V2IrNi2Si4 (P3m1), uniaxial [0001] strain of +2%, laterally clamped
functional: DFT-PBEsol
density of states within about 0.2 eV of the Fermi level: 0.566 states/eV per atom
spin polarisation near the Fermi level: 37.90 %
largest spin moment on one atom: 0.602 μB
energy relative to the unstrained cell: 4.879 meV/atom
uniaxial stress, positive in tension: 5.536 GPa

Hf5N4 (I4/m)
functional: DFT-r2SCAN
remark: doubtful: the k-mesh, or the interpolation on it, may be too coarse
density of states within about 0.2 eV of the Fermi level: 0.410 states/eV per atom